Simulation summary

- gas-phase ligand-exchange reaction RhCl(PF₃)₂ + SiH₂I₂ → RhI(PF₃)₂ + SiH₂ClI: CCSD(T)//ωB97X-D3(BJ) (remark: not checked against measurements) reaction enthalpy at 298 K -49.8 kJ/mol
- gas-phase ligand-exchange reaction WBr₅ + AlI₃ → WBr₄I + AlBrI₂: CCSD(T)//ωB97X-D3(BJ) (remark: not checked against measurements; strong spin-orbit coupling is left out) reaction enthalpy at 298 K -11.9 kJ/mol
- the gas-phase ligand exchange Co(acac)2 + SiCl4 → Co(acac)Cl + SiCl3OC(CH3)(CHC(CH3)(O)), acac: acetylacetonate: PW6B95-D3(BJ)//ωB97X-D3(BJ) (remark: not checked against measurements) reaction enthalpy at 298 K 53.5 kJ/mol
- the gas-phase ligand exchange NbCp(CO)4 + AlCl3 → NbCl(CO)4 + AlCpCl2: r²SCAN-D4//ωB97X-D3(BJ) (remark: not checked against measurements) reaction enthalpy at 298 K 142.1 kJ/mol